When SiHCl3 adsorbed on hydroxylated monoclinic ZrO2(-111), with 4.5 bridging OH per nm² (coverage 0.75 per nm², intact) is calculated with HSE06-D3//r2SCAN+rVV10 (remark: not checked against measurements; at best metastable, as a reacted form is lower in r2SCAN+rVV10; a bond of the surface opens), the adsorbate binding energy E_b (more negative = stronger binding) is -2.55 eV.
We ran HSE06 (partly with r2SCAN force constants) + T-matrix and Boltzmann transport on Zn_i in beta-silicon nitride (q = +2, defect density 1×10²⁰ cm⁻³, without phonon-carrier scattering) (remark: the same calculation in r2SCAN missed its lab check on dopants that give free carriers; the defect's scattering is probably a little low; this method makes the pure crystal's conductivity far too high; rough, as an atom is too loosely held to be harmonic) and found that its average inverse relaxation time for phonon-defect scattering at 2 THz (force-constant change ΔK only) is 0.28 ns⁻¹, its average inverse relaxation time for phonon-defect scattering at 3 THz (force-constant change ΔK only) is 3.2 ns⁻¹, its average inverse relaxation time for phonon-defect scattering at 4 THz (force-constant change ΔK only) is 4.4 ns⁻¹, its average inverse relaxation time for phonon-defect scattering at 6 THz (force-constant change ΔK only) is 45 ns⁻¹, its average inverse relaxation time for phonon-defect scattering at 8 THz (force-constant change ΔK only) is 62 ns⁻¹ and its average inverse relaxation time for phonon-defect scattering at 12 THz (force-constant change ΔK only) is 69 ns⁻¹.
We ran one-shot HSE06 on r2SCAN+rVV10 orbitals and geometries on a freestanding Hf0.5Zr0.5O2 membrane with (111) faces and 5 cation layers, derived from the polar oIII polymorph (Pca2_1) (polar axis [001], Hf planes alternating with Zr planes, O → 2 F substitution at a coverage of 2 per 45 Å² on each surface) (remark: not checked against measurements) and found that its energy of the parent bulk crystal relative to the bulk monoclinic (P21/c) phase is 66.1 meV per cation and its ΔIP vs. bare film (bulk VBM reference, mean of both surfaces) is 0.85 eV.
When gaseous SiFCl2Br (name: bromodichlorofluorosilane) is calculated with ωB97M-V//ωB97X-D3(BJ), the Br 4p character of the orbital vacated on vertical ionization is 77 %, the Cl 3p character of the orbital vacated on vertical ionization is 22 % and the RMS radius of the vertically ionized orbital is 1.9 Å.
When perovskite CaTiO3 with 6 Y for Ca and 6 Al for Ti in 8 formula units (one quasi-random cell, stress-free, space group Pm) is calculated with DD-PBE0 on r2SCAN+rVV10 geometries (remark: not checked against measurements), the theoretical band gap is 5.2 eV.
We ran rev-vdW-DF2 on a 3-atom palladium nucleus on the graphene surface (non-reacted adsorption configuration) (remark: the same calculation in r2SCAN+rVV10 missed its lab check) and found that its energy of the heaped or upright form less the flat-lying form is 0.17 eV.
We ran HISS on substitutional N on the O site in amorphous In-Ga-O (In:Ga = 1:1) (on a fourfold-coordinated O site with Ga (1.98, 2.04 Å) and In (2.16, 2.54 Å) neighbors in the defect-free host) (remark: a learned potential made the glass; not checked against measurements, and a related check on crystals missed; one site in one model) and found that its E_c − ε(-/+) is 1.28 eV and its ε(-/+) − E_v is 2.22 eV.
When Zr3In [Pm-3m] (r2SCAN structure) is calculated with HSE06 + Boltzmann transport with a constant mean free path (remark: not checked against measurements), the orbital MR (B ⊥ I, Bλ = 100 T nm, three-axis average) is 1.6 %, the orbital MR (B ⊥ I, Bλ = 1000 T nm, three-axis average) is 34 %, the orbital LMR at B × MFP = 100 T nm (mean of three axes) is 0.73 % and the orbital LMR at B × MFP = 1000 T nm (mean of three axes) is 13 %.
When a C atom (bonded to 3 H and Si) of gaseous methylsilane (SiH3Me) (free molecule) is calculated with RPBE ΔSCF on r2SCAN+rVV10 geometries, the carbon 1s ionisation energy referred to the vacuum level and calibrated against one measured line is 290.41 eV and the C 1s CLS relative to C coordinated to 4 H in an isolated CH4 molecule is -0.43 eV.
We ran rev-vdW-DF2 on CHNH2 adsorbed on Al/Rh-terminated RhAl(110) and found that its net Bader charge of the adsorbate is 0.10 e, its adsorbate-induced work function change, one adsorbate per 1.01 nm² is -1.07 eV and its harmonic ν_max of the adsorbate is 3460 cm^-1.
When vacancy-compensated Ca-doped Pca2₁ Hf0.5Zr0.5O2, Ca on 3.12% of cation sites and vacancies on 1.56% of O sites (0% biaxial strain relative to the polar phase's (111) plane, lowest-energy orientation for this phase, one Zr16Hf15CaO63 SQS cell) is calculated with HSE06 on r2SCAN+rVV10 geometries (remark: not checked against measurements), the theoretical band gap (counting any defect levels) is 5.1 eV.
We ran ωB97M-V/SMD//B3LYP-D4 with no outer waters on the formation of the neutral complex [Sn(C2H6O7P2)(H2O)3] from [Sn(H2O)5]²⁺ and C2H6O7P2²⁻ with release of 2 H2O in aqueous solution (ligand, in any protonation state: 1-hydroxyethane-1,1-diphosphonate) (remark: this method missed its lab check; the method's mean absolute error on like measurements is 8.1 log units) and found that its log K for binding at 25 °C is 19.4 and its standard Gibbs free energy of reaction at 25 °C is -110.7 kJ/mol.
When [Ta(O2)(OH)5]²⁻(aq) (distorted pentagonal bipyramidal, singlet, ligand bound by 2 O; ligand, in any protonation state: peroxide) is calculated with ωB97M-V/SMD//B3LYP-D4 with no outer waters, the highest occupied molecular orbital (HOMO) energy is -8.753 eV, the LUMO energy (may be a diffuse state) is 0.984 eV, the continuum-model energy of solvation is -923.2 kJ/mol and the μ (center-of-mass origin) is 6.47 D.
When an O atom (bonded to 2 In and 1 Ga at 1.86 to 2.22 Å) in a-InGaZnO4 (cooling rate 3 K/ps) (quenched structure 4, no defects) is calculated with LAK on r2SCAN geometries (remark: such values missed their lab check; a learned potential made the glass), the ¹⁷O NMR quadrupolar coupling parameter C_Q is 5.13 MHz.
We ran HSE06 on r2SCAN geometries on a Ga atom (neighbours O at 1.87, 1.89, 1.94, 1.98 and 2.17 Å; nearest metal Ga at 2.83 Å; 1.9 Å from the defect) at an O vacancy (charge +1; the missing O was bonded to 3 Ga; nearest metals Ga at 1.8 Å, Ga at 1.9 Å, Ga at 2.2 Å, Ga at 3.4 Å and Ga at 3.5 Å) in amorphous Ga2O3 (a-Ga2O3) (remark: not checked against measurements; a learned potential made the glass; this method's Ga and In couplings were 30 to 70% too small in two measured radicals; the isotropic part lacks core polarization; this form is never the stable one in HSE06) and found that its isotropic hyperfine coupling a_iso of gallium-69 is 170 MHz, its ⁶⁹Ga principal HFCC (smallest in magnitude) is 156 MHz, its gallium-69 principal hyperfine parameter A of intermediate magnitude is 157 MHz and its ⁶⁹Ga hyperfine principal value (largest in magnitude) is 199 MHz.
We ran B2GP-PLYP-D3(BJ)//ωB97X-D3(BJ) on the dissociation of gaseous IrO2(OH) into IrO2 and OH (remark: not checked against measurements) and found that its dissociation energy at 0 K is 3.64 eV.
We ran transition-state theory on optB88-vdW//r2SCAN+rVV10 on the reaction O-H* + Hf(MeCp)2Me(OMe) → O-Hf(MeCp)2(OMe)* + CH4 (Hf(MeCp)2Me(OMe) = methoxo(methyl)bis(methylcyclopentadienyl)hafnium) at a full inhibitor layer of butylphosphonic acid (bound by BuPO3H2 + OH* → PC4H10O3* + H2O; 3.3 per nm²) on amorphous HfO2 with 6.7 OH/nm² (surface cell area 1.19 nm², p = 10 Pa) (remark: not checked against measurements; a spectator ligand has slipped on or left its metal; an unconfirmed saddle; one patch of a glass that a learned potential made; the separated products may be too high; with estimated vibrations) and found that its log10 of net reaction events per site per second at 150 °C, disregarding competing reactions is -20.5, its log10 of net reaction events per site per second at 250 °C, disregarding competing reactions is -17.5 and its log10 of net reaction events per site per second at 350 °C, disregarding competing reactions is -15.4.
We ran r2SCAN-D4//ωB97X-D3(BJ) on the gas-phase DEA reaction MoF2(OH) + e⁻ → MoF(OH) + F⁻ (remark: not checked against measurements) and found that its thermochemical onset at 0 K is 2.25 eV.
When the reaction Cl(g) → Cl(surface) on rearranged form of bare C54-TiSi2(001), after adsorbing 11.5 Cl per nm² (in-plane supercell area: 1.57 nm2) is calculated with RPBE//r2SCAN+rVV10 (remark: not checked against measurements; a rebuilt layer, which a real surface needn't reach), the average reaction energy from zero to this coverage is -3.01 eV.
We ran r2SCAN ΔSCF on r2SCAN+rVV10 geometries on an O atom (in F4HOW; bonded to H and W; donating an H bond to O) of the adsorbed product of the step O-WF5* + H2O → O-WF4(OH)* + HF (earlier: WF6 binds at O-H and loses F as HF) on hydroxylated α-cristobalite SiO2(101) (single silanols, 4.9 OH/nm²) (surface coverage 0.61 nm⁻²) (remark: not checked against measurements; the product may have lower forms) and found that its O 1s CLS relative to O coordinated to 2 H in an isolated H2O molecule is -1.54 eV, its initial-state contribution to the O 1s core-level shift relative to O bonded to 2 H in gas-phase H2O is 1.68 eV and its O 1s final-state shift (screening part only) vs. O bonded to 2 H in H2O(g) is -3.22 eV.
When C adatom layer on NiSi(111) terminated by both Ni and Si atoms (periodic surface cell of 1.16 square nanometres) is calculated with RPBE//rev-vdW-DF2 (remark: not checked against measurements; the surface itself rearranges; at best metastable in rev-vdW-DF2), the average formation energy per adsorbate at a coverage of 13.0 nm⁻², relative to gas-phase CH4 and H2 is 2.73 eV.
We ran PBE0-D3(BJ) on the gas-phase reaction SiH2Cl2 → SiHCl + HCl and found that its heat of reaction at 298 K (ΔH, negative if exothermic) is 285.8 kJ/mol and its ΔrS(298 K, 1 bar) is 151 J/(mol K).
When the gas-phase dissociation MnCpF → MnCp + F is calculated with PBE0-D3(BJ)//ωB97X-D3(BJ) (remark: not checked against measurements), the dissociation energy at 0 K is 5.32 eV.
We ran harmonic transition-state theory on rev-vdW-DF2 on cleavage of iodine from surface-bound SiI2, with SiI and I both staying adsorbed, on tetragonal WSi2(112) terminated by silicon (remark: this method missed its lab check on barriers; the saddle is mainly another motion than the bond's breaking) and found that its lg(k_rev/s⁻¹) at 300 °C, site-normalised, unit coverages is 9.2 and its log10 γ at 300 °C, γ = reaction probability per gas-surface collision is 0.0.
When an O atom (neighbours Ga at 1.90 Å (which has 4 O), Ga at 1.90 Å (5 O), Ga at 2.12 Å (5 O), Zn at 2.14 Å (4 O); 3.09 Å from the defect) at an O vacancy (charge +2; the missing O was bonded to 3 Ga and 1 Zn; nearest metals Ga at 2.1 Å, Ga at 2.3 Å, Ga at 2.8 Å, Zn at 2.9 Å and Ga at 3.1 Å) in amorphous Ga-Zn oxide (Ga:Zn = 5:1) is calculated with r²SCAN (remark: not checked against measurements; a learned potential made the glass; includes a lasting rearrangement of the glass; without the cell's charged background, about 0.2 eV higher per unit of positive charge; with the core hole its sign may differ), the initial-state contribution to the O 1s binding energy shift from the average over O atoms in the defect-free film is 0.50 eV and the change in the atom's initial-state O 1s binding energy on introducing the defect is 0.82 eV.
We ran ωB97M-V//ωB97X-D3(BJ) on the gas-phase dissociative electron attachment e⁻ + AlH2(SMe) → AlH(SMe)⁻ + H (remark: not checked against measurements) and found that its thermochemical onset at 0 K is 2.05 eV.
When one S atom on free-standing monolayer h-BN with a divacancy (transition-state structure for through-plane transport) is calculated with r2SCAN+rVV10 (remark: bonds of the sheet break open; the top is no saddle, but the path's highest minimum), the distance along the surface normal from the sheet mid-plane is 0.31 Å, the QTAIM charge of S is -0.51 e, the magnetic moment in the PAW sphere of S is 0.00 μB, the nearest-neighbor distance from guest S to sheet B is 1.88 Å, the nearest-neighbor distance from guest S to sheet N is 1.96 Å and the largest sheet-atom displacement is 0.45 Å.
When randomly distributed N interstitials in rhodium metal [Fm-3m, no. 225] (defect-to-lattice-site ratio 2.9:100) is calculated with r2SCAN on PBEsol geometries, the rough proportion of the projected density of states (PDOS) at the Fermi energy due to rhodium is 100 % and the rough proportion of the projected density of states (PDOS) at the Fermi energy due to nitrogen is 0.0 %.
We ran rev-vdW-DF2 on the reaction Al(CH3CH(CH2)CH3)3Cl* → Al(CH3CH(CH2)CH3)2Cl* + CH3CH(CH2)CH3* on Al-terminated RuAl(100) (remark: this method puts whole depositions too far uphill) and found that its reaction energy relative to isolated adsorbed species, without coadsorbate interactions is -0.48 eV.
We ran optB88-vdW//rev-vdW-DF2 on loss of one Br atom from adsorbed AlBr2I to the surface, forming AlBrI* and Br*, on Al-terminated Al3Ta(110) (remark: this method puts whole depositions too far uphill) and found that its reaction energy relative to isolated adsorbed species, without coadsorbate interactions is 0.33 eV.
We ran r²SCAN on Mo_Al in GaAl3P4 [P-43m, no. 215] (alloy with ordered site occupancies) (remark: this charge state isn't settled) and found that its Bader charge on Mo for defect charge state q = 0 is 0.95 e.
We ran r²SCAN on a single aluminum adatom on the aluminum/ruthenium-terminated (112) face of Os2Al3-structured Ru2Al3 (bulk-terminated, minimum-surface-energy termination) (remark: not checked against measurements; uses lower magnetic states in which it wasn't relaxed; this ideal face wouldn't be stable in equilibrium) and found that its harmonic TST attempt frequency for the [-110] hop is 7.9 THz and its magnitude of the imaginary mode frequency at the saddle point for the hop along [-110] is 2.8 THz.